formula & case & theory & remark & result \\
\hline
amorphous Al2O3 surface bearing 7.2 OH groups per nm² & reaction O-[C3H9Si]* + GaCl3 → O-GaCl2* + [C3H9Si]Cl at a full inhibitor layer of (dimethylamino)trimethylsilane (bound by SiMe3(NMe2) + H* → SiC3H9* + C2H7N; 2.7 per nm²), less one molecule per cell,, 1.11 nm² cell & ωB97M-V//r2SCAN+rVV10 & not checked against measurements; one patch of a glass that a learned potential made; the slab has a lower form & transition-state energy relative to the separated reactants -0.23 eV; reaction barrier from the adsorbed state 1.98 eV; reaction energy before product desorption, relative to the separated reactants -0.44 eV; overall reaction energy, separated reactants to separated products -0.14 eV \\
bare W(110) & reaction [CH2O]* + Ru(EtCp)2 → EtCp* + [CH2O]Ru(EtCp)* (Ru(EtCp)2 = bis(ethylcyclopentadienyl)ruthenium) at a full inhibitor layer of trimethoxy(propyl)silane (bound by Si(nPr)(OMe)3 → SiC5H13O2* + CH2O* + ½ H2; 2.0 per nm²), 1.48 nm² cell & optB88-vdW//r2SCAN+rVV10 & not checked against measurements; from a constrained structure, not a true saddle & transition-state energy relative to the separated reactants 4.67 eV; reaction barrier from the adsorbed state 5.97 eV \\
amorphous HfO2 surface bearing 6.7 OH groups per nm² & reaction O-H* + HfCp(NMe2)3 → O-Hf(C5H5)(NMe2)2* + HNMe2 (HfCp(NMe2)3 = (cyclopentadienyl)tris(dimethylamido)hafnium) at a full inhibitor layer of iodoethane (bound by EtI → C2H5* + I*; 1.7 per nm²), less one molecule per cell,, 1.19 nm² cell & optB88-vdW//r2SCAN+rVV10 & not checked against measurements; one patch of a glass that a learned potential made & transition-state energy relative to the separated reactants -1.04 eV; reaction barrier from the adsorbed state 0.51 eV; change in transition-state energy on inhibition, inhibited minus uninhibited, most favourable site on each surface 0.69 eV; reaction energy before product desorption, relative to the separated reactants -1.43 eV; overall reaction energy, separated reactants to separated products -1.14 eV \\
bare Mo(110) & reaction Mo(NMe2)4 → C8H23MoN4* + H* (by C-H scission; Mo(NMe2)4 = tetrakis(dimethylamido)molybdenum) at a full inhibitor layer of acetylacetone (enol) (bound by Hacac → C5H7O2* + ½ H2; 3.3 per nm²), 1.54 nm² cell & optB88-vdW//r2SCAN+rVV10 & not checked against measurements; an unconfirmed saddle & transition-state energy relative to the separated reactants 1.34 eV; reaction barrier from the adsorbed state 2.24 eV; change in transition-state energy on inhibition, inhibited minus uninhibited, most favourable site on each surface 4.76 eV \\
Ru (0001), bare & reaction [C2H3O2]* + MoCl5 → Cl* + [C2H3O2]MoCl4* at a full inhibitor layer of acetic acid (bound by AcOH → C2H3O2* + ½ H2; 7.6 per nm²), less one molecule per cell,, 1.57 nm² cell & rev-vdW-DF2//r2SCAN+rVV10 & not checked against measurements; from a constrained structure, not a true saddle; the top may be a constrained point on the way into the layer & transition-state energy relative to the separated reactants -0.53 eV \\
amorphous SiO2 surface bearing 4.1 OH groups per nm² & reaction [C5H13O2Si]* + Ru(PhEt)(Et-chd) → [C5H13O2Si]Ru(PhEt)* + Et-chd (Ru(PhEt)(Et-chd) = (1-ethyl-1,4-cyclohexadiene)(ethylbenzene)ruthenium) at a full inhibitor layer of trimethoxy(propyl)silane (bound by Si(nPr)(OMe)3 + H* → SiC5H13O2* + CH4O; 2.8 per nm²), less one molecule per cell,, 1.45 nm² cell & r2SCAN+rVV10 & not checked against measurements; from a constrained structure, not a true saddle; one patch of a glass that a learned potential made; the constraint may raise the top; the products lie above the transition state; the slab has a lower form & transition-state energy relative to the separated reactants 2.02 eV \\
amorphous Si3N4 with 4.3 NH2 and 4.3 NH per nm² & reaction Mo(CO)6 → MoC6O6(NH2)* (in which the surface's Si-N bond parts, with what it took from the surface in brackets) at a full inhibitor layer of 2,2,6,6-tetramethyl-3,5-heptanedione (enol) (bound by Hthd + NH2* → C11H19O2* + NH3; 1.7 per nm²), 1.16 nm² cell & r2SCAN+rVV10 & not checked against measurements; from a constrained structure, not a true saddle; its edge-sharing tetrahedra may be unusually reactive; one patch of a glass that a learned potential made; the slab has a lower form & transition-state energy relative to the separated reactants 4.12 eV; reaction barrier from the adsorbed state 4.54 eV; change in transition-state energy on inhibition, inhibited minus uninhibited, most favourable site on each surface 3.12 eV \\
Cu (111), bare & reaction HfCp(NMe2)3 → Hf(C5H5)(NMe2)2* + NMe2* (HfCp(NMe2)3 = (cyclopentadienyl)tris(dimethylamido)hafnium) at a full inhibitor layer of diethyl sulfide (bound by Et2S → C4H9S* + ½ H2; 2.7 per nm²), 1.48 nm² cell & rev-vdW-DF2//r2SCAN+rVV10 & not checked against measurements; the inhibitors move aside, over an unknown barrier & transition-state energy relative to the separated reactants 1.98 eV; reaction barrier from the adsorbed state 2.63 eV; change in transition-state energy on inhibition, inhibited minus uninhibited, most favourable site on each surface 2.17 eV; reaction energy before product desorption, relative to the separated reactants 1.76 eV \\
amorphous phase of GeS2 & reaction S-S + HF → S-F + H-S of one molecule with one S-S bond, mean over 3 typical bonds & r2SCAN+rVV10 & barely checked against measurements; a learned potential made the glass; probably about 0.2 eV too low, to judge by coupled cluster on molecules; many such bonds gave no path; at some sites a higher saddle may lie on the way & transition state energy ETS (referenced to the free gas and pristine glass) 2.21 eV; activation energy relative to the molecule's lowest-energy state next to the bond 2.58 eV \\
amorphous phase of Si4O5N2 & reaction Si-N + H2O → Si-OH + H-N of one molecule with one Si-N bond, at one 1.84 Å bond picked for a low transition state and for a low product, with the attacked Si bonded to 3 O and 1 N, and the leaving N to 3 Si at angles of 110° and 142° to the bond & r2SCAN on r2SCAN+rVV10 geometries & barely checked against measurements; a learned potential made the glass; probably about 0.2 eV too low, to judge by coupled cluster on molecules & transition state energy ETS (referenced to the free gas and pristine glass) 0.24 eV; activation energy relative to the molecule's lowest-energy state next to the bond 0.26 eV \\
organosilicate glass (SiCOH) with one methyl group to three Si (modelled as Si30C10O55H30) & reaction Si-O + H2 → Si-H + H-O of one molecule with one Si-O bond, at one 1.61 Å bond picked as typical, with the attacked Si bonded to 4 O, and the leaving O to 2 Si at an angle of 132° to the bond & r2SCAN+rVV10 & barely checked against measurements; the glass is a bond-switching model; probably about 0.2 eV too low, to judge by coupled cluster on molecules & transition state energy ETS (referenced to the free gas and pristine glass) 2.64 eV; activation energy relative to the molecule's lowest-energy state next to the bond 2.73 eV \\